Compound  Space group  Functional  Shear elastic modulus [GPa]  Elastic modulus (E) [GPa]
Al2SiS  I-42d  DFT (r2SCAN)  38  98